Formula; Space group; Theory; Remark; Result
Zr5Cr; Cmmm, #65; PET-OMat-S (machine-learned potential); doubtful: it relaxed to a cell whose proportions differ from the given one's by over 8%; lowest optical phonon at the zone centre (negative if imaginary) -66.72 cm⁻¹
CsRb2YI6; R3, #146; DD-RSH-CAM; -; calculated band gap 6.4 eV